orthorhombic Pt₂FeAl in Pmmm
functional: r²SCAN
principal EFG component Vzz at the Fe site: -4.69 ×10²¹ V/m²
electric field gradient asymmetry η at the iron nucleus: 0.26
principal EFG component Vzz at the Al site: 0.66 ×10²¹ V/m²
electric field gradient asymmetry η at the aluminum nucleus: 0.06
magnitude of the Al quadrupole coupling constant: 2.33 MHz
Al NQR frequency ν_NQR (highest line): 0.699 MHz

monoclinic Ca₃Ga₂Si₂ in C2/m
functional: r²SCAN
principal EFG component Vzz at the Ga site: -2.29 ×10²¹ V/m²
electric field gradient asymmetry η at the gallium nucleus: 0.43
magnitude of the Ga quadrupole coupling constant: 9.46 MHz
Ga NQR frequency ν_NQR (highest line): 4.87 MHz
principal EFG component Vzz at the Si site: 2.86 ×10²¹ V/m²
electric field gradient asymmetry η at the silicon nucleus: 0.03

triclinic C₁₂H₂₄CdCl₆N₄O₂ in P-1
functional: r2SCAN+rVV10
principal EFG component Vzz at the Cd site: 4.84 ×10²¹ V/m²
electric field gradient asymmetry η at the cadmium nucleus: 0.61
principal EFG component Vzz at the O site: -13.6 ×10²¹ V/m²
electric field gradient asymmetry η at the oxygen nucleus: 0.79
magnitude of the O quadrupole coupling constant: 8.41 MHz
O NQR frequency ν_NQR (highest line): 2.30 MHz

monoclinic Ca₈Pd₂Au in Cm
functional: r²SCAN
principal EFG component Vzz at the Pd site: -7.49 ×10²¹ V/m²
electric field gradient asymmetry η at the palladium nucleus: 0.46
magnitude of the Pd quadrupole coupling constant: 119 MHz
Pd NQR frequency ν_NQR (highest line): 34.5 MHz

orthorhombic PuCu₂ in Imma
functional: r²SCAN
principal EFG component Vzz at the Cu site: 4.11 ×10²¹ V/m²
electric field gradient asymmetry η at the copper nucleus: 0.46
magnitude of the Cu quadrupole coupling constant: 21.9 MHz
Cu NQR frequency ν_NQR (highest line): 11.3 MHz

tetragonal LaRuSiN in P4/nmm
functional: r²SCAN
principal EFG component Vzz at the La site: -19.6 ×10²¹ V/m²
electric field gradient asymmetry η at the lanthanum nucleus: 0.00
magnitude of the La quadrupole coupling constant: 97.4 MHz
La NQR frequency ν_NQR (highest line): 20.9 MHz
principal EFG component Vzz at the Ru site: 12.2 ×10²¹ V/m²
electric field gradient asymmetry η at the ruthenium nucleus: 0.00

tetragonal Mg₆ZnVO₈ in P4/mmm
functional: r2SCAN+U
principal EFG component Vzz at the Zn site: -0.096 ×10²¹ V/m²
electric field gradient asymmetry η at the zinc nucleus: 0.00
magnitude of the Zn quadrupole coupling constant: 0.283 MHz
Zn NQR frequency ν_NQR (highest line): 0.085 MHz
principal EFG component Vzz at the V site: 0.65 ×10²¹ V/m²
electric field gradient asymmetry η at the vanadium nucleus: 0.00

orthorhombic TiNb₅ in Cmmm
functional: r²SCAN
principal EFG component Vzz at the Ti site: 0.64 ×10²¹ V/m²
electric field gradient asymmetry η at the titanium nucleus: 0.02
magnitude of the Ti quadrupole coupling constant: 3.80 MHz
Ti NQR frequency ν_NQR (highest line): 0.814 MHz

monoclinic Cs₂KUTe₄ in P2/m
functional: r2SCAN+rVV10
principal EFG component Vzz at the K site: -0.96 ×10²¹ V/m²
electric field gradient asymmetry η at the potassium nucleus: 0.84
magnitude of the K quadrupole coupling constant: 1.40 MHz
K NQR frequency ν_NQR (highest line): 0.780 MHz

monoclinic Y₂IrGeSi in C2/m
functional: r²SCAN
principal EFG component Vzz at the Ge site: 9.30 ×10²¹ V/m²
electric field gradient asymmetry η at the germanium nucleus: 0.96
magnitude of the Ge quadrupole coupling constant: 44.1 MHz
Ge NQR frequency ν_NQR (highest line): 6.77 MHz
principal EFG component Vzz at the Si site: 2.73 ×10²¹ V/m²
electric field gradient asymmetry η at the silicon nucleus: 0.89

monoclinic FrEuPS₄ in P2₁/m
functional: r2SCAN+rVV10
principal EFG component Vzz at the P site: 0.85 ×10²¹ V/m²
electric field gradient asymmetry η at the phosphorus nucleus: 0.98

orthorhombic TiZn₆Al in Cmmm
functional: r²SCAN
principal EFG component Vzz at the Ti site: 2.66 ×10²¹ V/m²
electric field gradient asymmetry η at the titanium nucleus: 0.98
magnitude of the Ti quadrupole coupling constant: 15.9 MHz
Ti NQR frequency ν_NQR (highest line): 3.06 MHz
principal EFG component Vzz at the Al site: 3.38 ×10²¹ V/m²
electric field gradient asymmetry η at the aluminum nucleus: 0.07

CaMnSi2O6 in C2/c
functional: r2SCAN+U
principal EFG component Vzz at the Ca site: -4.32 ×10²¹ V/m²
electric field gradient asymmetry η at the calcium nucleus: 0.91
magnitude of the Ca quadrupole coupling constant: 4.27 MHz
Ca NQR frequency ν_NQR (highest line): 0.833 MHz
principal EFG component Vzz at the Mn site: 1.47 ×10²¹ V/m²
electric field gradient asymmetry η at the manganese nucleus: 0.14

Sc4FeAg in C2/c
functional: r²SCAN
principal EFG component Vzz at the Fe site: -4.52 ×10²¹ V/m²
electric field gradient asymmetry η at the iron nucleus: 0.02
principal EFG component Vzz at the Ag site: 6.88 ×10²¹ V/m²
electric field gradient asymmetry η at the silver nucleus: 0.89

tetragonal Ba₂CuUO₆ in I4/m
functional: r2SCAN+U
principal EFG component Vzz at the Ba site: -1.88 ×10²¹ V/m²
electric field gradient asymmetry η at the barium nucleus: 0.00
magnitude of the Ba quadrupole coupling constant: 10.7 MHz
Ba NQR frequency ν_NQR (highest line): 5.37 MHz
principal EFG component Vzz at the Cu site: -16.5 ×10²¹ V/m²
electric field gradient asymmetry η at the copper nucleus: 0.00

tetragonal CrRh₂Cu in P4/mmm
functional: r²SCAN
principal EFG component Vzz at the Cu site: -0.54 ×10²¹ V/m²
electric field gradient asymmetry η at the copper nucleus: 0.00
magnitude of the Cu quadrupole coupling constant: 2.90 MHz
Cu NQR frequency ν_NQR (highest line): 1.45 MHz